Simulation summary

wurtzite AlN in P6$_{3}$mc, chromium-for-aluminum substitution (CrAl), charge 0, spin 3/2, about Cs symmetry, nucleus: Cr with 4 N at 1.95 to 1.98 Å, part of the defect and with the most spin by PBEsol on HSE06 geometries (remark: not checked against measurements) → ⁵³Cr quadrupolar coupling constant C$_{Q}$ -26.8 MHz
bixbyite In$_{2}$O$_{3}$ in Ia$\bar{3}$, chromium-for-indium substitution (CrIn), charge +2, spin 1/2, on the In site with 6 O at a mean 2.19 Å, about C2 symmetry, nucleus: Cr with 6 O at 1.73 to 2.24 Å, part of the defect and with the most spin by DD-PBE0 on HSE06 geometries (remark: not checked against measurements) → ⁵³Cr quadrupolar coupling constant C$_{Q}$ -9.28 MHz